Computed values

[DFT-r2SCAN] Ni5IrZn4 (space group P4/mmm): Drude plasma energy ħΩ_p = 5.17 eV, Fermi-surface rms average of v_F = 4.75 ×10⁵ m/s, product of electrical resistivity ρ and carrier mean free path λ = 10.2 ×10⁻¹⁶ Ω m², lowest plasma frequency ω_p = 5.08 eV, plasma frequency along the direction where it is highest = 5.21 eV, ρ_0λ along the best axis = 9.61 ×10⁻¹⁶ Ω m²
[DFT-r2SCAN] Mg3Pt4Si2 (space group C2/m, #12): elastic constant C44 = 31.6 GPa, elastic constant C55 = 43.8 GPa, elastic constant C66 = 56.9 GPa, elastic constant C15 = -30.7 GPa, elastic constant C25 = -28.9 GPa, elastic constant C35 = -37.2 GPa